Computed values

Compound, Space group, Theory, Remark, Compression modulus [GPa]
Li2CaMgCl6, R3, PET-MAD-S 1.6+D3(BJ) (machine-learned potential), -, 35
CdZr4Sc, "Cmmm, No. 65", PET-MAD-S 1.6 (machine-learned potential), -, 72
Pt3W, "P4/mmm, No. 123", PBEsol, -, 298
InZn2Hf3, "P4/mmm, No. 123", PET-OMat-S (machine-learned potential), -, 102
AlPtTi6, "Pm-3, No. 200", PET-MAD-S 1.6 (machine-learned potential), -, 123
Cu4AgTa, "F-43m, No. 216", EAM (force field), -, 127
Ta10MoW, P-1, PET-OMat-S (machine-learned potential), -, 195
La4PSbBi2, "P2/m, No. 10", PET-MAD-S 1.6 (machine-learned potential), -, 47
CuPtSr, "P-6m2, No. 187", PET-OMAD-S (machine-learned potential), -, 75
GaMo2C, "P-6m2, No. 187", PET-OMAD-S (machine-learned potential), -, 213
Al4Rh2Ir, "Cmmm, No. 65", PBEsol, -, 182
Al3GaHf2, "R-3m, No. 166", PBEsol, -, 125
Ga2Na2OSe3, "C2, No. 5", SevenNet-0 (machine-learned potential), -, 32
ZrHf3S2Se4Te2, "Cm, No. 8", rVV10, -, 31
InAl3Te4, "Pm-3m, No. 221", HSE06, -, 56
KBe4Sb3, P4/mmm, PBEsol, -, 35
Mg3Zn2O5, R-3m, MACE-MPA-0 (machine-learned potential), -, 159
Cd3BeSe2Te2, "Cmm2, No. 35", PBEsol, -, 51
CrVMoNbC2, "P4mm, No. 99", HSEsol, -, 303
GaInSe2, "Cc, No. 9", PBEsol, -, 27
AlZr3C, "Pm-3m, No. 221", PET-OMat-S (machine-learned potential), -, 132
Rh5Ti3, "P4/mmm, No. 123", SevenNet-l3i5 (machine-learned potential), doubtful: it relaxed to a cell whose proportions differ from the given one's by over 8%, 151
V2C, P-31m, PBEsol, -, 266
TiW2Nb2Ta, "Cmmm, No. 65", PBEsol, -, 205